Simulation summary

When BaZr₄N₆ (Cmcm) is calculated with HSE06, the calculated direct band gap is 1.26 eV and the calculated band gap in the presence of spin-orbit coupling is 1.25 eV.